Simulation summary

Within GFN1-xTB (tight binding), Al2Ga3In3N8 (space group #8) (+3% (100) biaxial strain, out-of-plane dimension fixed) is found to have an energy relative to the unstrained structure of 15.29 meV atom⁻¹ and an average in-plane stress (σxx + σyy)/2 (tensile > 0) of 5.314 GPa. Within PET-OMAD-S (machine-learned potential), Co3PtPd2O6 (space group #12) (-0.75% biaxial strain parallel to (010)) is found to have an energy relative to the unstrained structure of 1.777 meV atom⁻¹ and an average in-plane stress (σxx + σyy)/2 (tensile > 0) of -3.837 GPa.